Computed values

At the PBE+U level, CoSO4 [Pnma] shows a net spin moment of 0.0 μB/atom.
At the PBE level, MgCdGe2O6 [R3] shows a theoretical density of 5.746 g/cm³, a mean NN distance of 1.952 Å, a unit-cell parameter a of 5.113 Å, a unit cell dimension c of 14.47 Å and a ⟨d⟩ from the Ge site to its 6 NNs of 1.940 Å.
At the WC level, MgLa2WO6 [R-3, no. 148] (+3.6% isotropic strain within the (11-20) plane) shows a mean density of states in a window of roughly ±0.2 eV centred on EF of 0.489 states/eV per atom.
At the PBE+D3(BJ) level, GaSiGe2 [P1, no. 1] (P1 ordering, 50% unlike pairs) (remark: doubtful: it includes the strain energy of another functional's geometry) shows a formation enthalpy of 0.2 eV/atom.
At the PBE level, ordered Sn0.5Ge0.5S0.25Te0.75 [Cm, no. 8] (-1% isotropic strain within the (010) plane) shows a unit-cell parameter a of 7.618 Å, a b lattice parameter of 4.297 Å, a unit cell dimension c of 14.14 Å, a theoretical density of 5.845 g/cm³, a mean NN distance of 2.821 Å and a minimum distance from Sn to its nearest neighbors of 2.753 Å.
According to r2SCAN+D4, ordered AlSe0.5S0.5 [P-6m2, no. 187] (+3% isotropic strain within the (0001) plane) has an electron effective mass m* of 0.68 m₀.
At the SevenNet-l3i5 (machine-learned potential) level, Ca2RuSnO6 [P4/mmm, no. 123] (remark: without LO-TO splitting) shows a highest optical phonon frequency at Γ of 783 1/cm.
According to SevenNet-0 (machine-learned potential), wurtzite InAs (+0.5% isotropic strain within the (0001) plane) has a softest optical mode frequency at q = 0 (negative if unstable) of 44.67 1/cm.